Computed values

We ran r²SCAN on Si on Ga's site with added H near the interface of amorphous SiO2 on amorphous InGaZnO4 (2.5 Å into the amorphous InGaZnO4 from interface 1) (remark: one site in one model; not checked against measurements) and found that its dissociation energy for release of a free H atom, E_F = E_VBM of a-InGaZnO4 is 4.28 eV, its E_b(H) at E_F = midgap of a-InGaZnO4 (vs. free H atom, E_b > 0 means bound) is 3.53 eV and its E_bind of H (isolated-atom reference, positive = stable against loss of the atom), E_F at the amorphous InGaZnO4 CBM is 2.77 eV.

When Sn_Ga-H complex near the a-Al2O3/a-InGa3Zn2O8 interface (0.7 Å into the a-InGa3Zn2O8 from interface 1) is calculated with HSE (remark: one site in one model; not checked against measurements), the energy released on binding a free H atom, with the defect in charge state +1 both before and after is 2.27 eV and the energy released on binding a free H atom, with the defect in charge state 0 both before and after is 3.62 eV.

We ran HISS on O-deficient site (V_O) with added H close to the a-Al2O3/a-InGaZnO4 interface (5.1 Å into the a-Al2O3 from interface 1) (remark: one site in one model; a nearby site is lower; a lower state of another sort isn't counted; a lower structure may be missing; not checked against measurements) and found that its E_bind of H (isolated-atom reference, positive = stable against loss of the atom), E_F at the amorphous InGaZnO4 CBM is 3.33 eV.

We ran HSE on Si_In-H complex near the a-HfO2/a-In2O3 interface (3.1 Å into the a-In2O3 from interface 1) (remark: one site in one model; includes a wider rearrangement of the stack; not checked against measurements) and found that its energy released on binding a free H atom, with the defect in charge state +2 both before and after is 4.77 eV, its dissociation energy for release of a free H atom, E_F = E_VBM of a-In2O3 is 5.61 eV, its E_b(H) at E_F = midgap of a-In2O3 (vs. free H atom, E_b > 0 means bound) is 4.59 eV and its E_bind of H (isolated-atom reference, positive = stable against loss of the atom), E_F at the amorphous In2O3 CBM is 3.41 eV.

We ran HISS on an O vacancy with added H near the interface of amorphous Al2O3 on amorphous In3GaZn2O8 (5.2 Å into the amorphous Al2O3 from interface 1) (remark: one site in one model; not checked against measurements) and found that its energy released on binding a free H atom, with the defect in charge state +1 both before and after is 3.99 eV.

We ran r²SCAN on a Si dangling bond (backed by two O and one Si) with added H near the interface of SiO2 on Si(001) (model 2) (0.9 Å into the a-SiO2 from interface 1) (remark: one site in one model; the defect moves or rebonds away from this site; a lower structure may be missing; the same calculation in HSE06 missed its lab check) and found that its binding energy relative to an isolated H atom with the Fermi level at the Si valence band maximum (positive = bound) is 2.23 eV, its binding energy E_b with respect to a free H atom (E_F at Si mid-gap, E_b > 0 if bound) is 2.60 eV and its energy required to remove H as a free atom with E_F at the bottom of the Si conduction band is 2.98 eV.

When V_O + H near the interface of a-Al2O3 on bixbyite In2O3(001) (at a depth of 4.7 Å from interface 1 in bixbyite In2O3) is calculated with r²SCAN (remark: one site in one model; the passivant doesn't stay bonded at the defect; its depth differs with its charge; not checked against measurements), the E_bind referenced to a free H atom (Fermi energy at the VBM of bixbyite-phase In2O3, positive if favorable) is 3.83 eV and the E_b vs. free H atom (E_F = E_v + E_g/2 in bixbyite In2O3, > 0 if bound) is 2.99 eV.

We ran r²SCAN on O-deficient site (V_O) with added H close to the a-Al2O3/a-SiO2 interface (1.2 Å into the a-Al2O3 from interface 1) (remark: one site in one model; a nearby site is lower; a lower state of another sort isn't counted; includes a wider rearrangement of the stack; a lower structure may be missing; the passivant doesn't stay bonded at the defect; its depth differs with its charge; not checked against measurements) and found that its energy released on binding a free H atom, with the defect in charge state +2 both before and after is 0.55 eV.

We ran r²SCAN on an In dangling bond (backed by two P and one O) with added H near the interface of Al2O3 on In-terminated InP(001) (0.4 Å into the InP from interface 1, the upper cation-terminated (001) face of InP against Al2O3) (remark: one site in one model; a lower structure may be missing; not checked against measurements) and found that its energy released on binding a free H atom, with the defect in charge state 0 both before and after is 2.82 eV and its H binding energy relative to the gas-phase atom (positive when bound, electron chemical potential at the InP CBM) is 2.82 eV.

We ran HSE on a Si dangling bond (backed by two O and one Ge) with added H near the interface of SiO2 on Ge(001) (1.1 Å into the amorphous SiO2 from interface 2) (remark: one site in one model; a lower structure may be missing; this method missed its lab check) and found that its binding energy relative to an isolated H atom with the Fermi level at the Ge valence band maximum (positive = bound) is 2.55 eV, its binding energy E_b with respect to a free H atom (E_F at Ge mid-gap, E_b > 0 if bound) is 2.88 eV and its energy required to remove H as a free atom with E_F at the bottom of the Ge conduction band is 3.21 eV.

We ran r²SCAN on a Ge dangling bond (backed by three O) with added H near the interface of nitrided GeO2 on Ge(001) (5.1 Å into the amorphous GeO2 from interface 1) (remark: one site in one model; a lower structure may be missing; not checked against measurements) and found that its energy released on binding a free H atom, with the defect in charge state 0 both before and after is 3.58 eV and its energy required to remove H as a free atom with E_F at the bottom of the Ge conduction band is 3.47 eV.

We ran HISS on an O dangling bond (backed by two Al) with added H near the interface of amorphous Al2O3 on monolayer MoS2 (0.9 Å into the amorphous Al2O3 from interface 2) (remark: one site in one model; a lower structure may be missing; not checked against measurements) and found that its binding energy (positive if bound) relative to a free H atom (Fermi level at the VBM of monolayer MoS2) is 4.91 eV, its binding energy (positive if bound) relative to a free H atom (Fermi level at mid-gap of monolayer MoS2) is 3.84 eV and its binding energy (positive if bound) relative to a free H atom (Fermi level at the CBM of monolayer MoS2) is 2.77 eV.

When O-deficient site (V_O) with added H close to the a-HfO2/a-InGa3Zn2O8 interface (0.7 Å into the a-InGa3Zn2O8 from interface 1) is calculated with r²SCAN (remark: one site in one model; a nearby site is lower; a lower state of another sort isn't counted; a lower structure may be missing; the passivant doesn't stay bonded at the defect; its depth differs with its charge; not checked against measurements), the dissociation energy for release of a free H atom, E_F = E_VBM of a-InGa3Zn2O8 is 5.02 eV, the E_b(H) at E_F = midgap of a-InGa3Zn2O8 (vs. free H atom, E_b > 0 means bound) is 4.17 eV and the E_bind of H (isolated-atom reference, positive = stable against loss of the atom), E_F at the amorphous InGa3Zn2O8 CBM is 3.32 eV.

When an As dangling bond (backed by two Ga and one In) with added H near the interface of Al2O3 on In0.5Ga0.5As(110) (0.6 Å into the In0.5Ga0.5As from interface 1, the upper (110) face of In0.5Ga0.5As against Al2O3) is calculated with HSE (remark: one site in one model; the defect moves or rebonds away from this site; a lower structure may be missing; not checked against measurements), the energy released on binding a free H atom, with the defect in charge state 0 both before and after is 2.14 eV, the H BE w.r.t. isolated atom (Fermi level at In0.5Ga0.5As VB maximum, positive = bound) is 2.14 eV, the energy cost of removing the bound H as a free atom with E_F at mid-gap of In0.5Ga0.5As is 1.88 eV and the H binding energy relative to the gas-phase atom (positive when bound, electron chemical potential at the In0.5Ga0.5As CBM) is 1.62 eV.

We ran HSE on a Si dangling bond (backed by three N) with added H near the interface of SiO2 on Si3N4 (model 2) (2.4 Å into the a-Si3N4 from interface 2) (remark: one site in one model; a lower structure may be missing; not checked against measurements) and found that its energy released on binding a free H atom, with the defect in charge state 0 both before and after is 4.07 eV, its dissociation energy for release of a free H atom, E_F = E_VBM of a-Si3N4 is 2.96 eV, its E_b(H) at E_F = midgap of a-Si3N4 (vs. free H atom, E_b > 0 means bound) is 4.07 eV and its E_bind of H (isolated-atom reference, positive = stable against loss of the atom), E_F at the amorphous Si3N4 CBM is 2.18 eV.

We ran r²SCAN on N on O's site with added H near the interface of amorphous Al2O3 on amorphous InGaZn4O7 (6.4 Å into the amorphous InGaZn4O7 from interface 1) (remark: one site in one model; includes a wider rearrangement of the stack; its depth differs with its charge; not checked against measurements) and found that its energy released on binding a free H atom, with the defect in charge state +3 both before and after is 3.86 eV.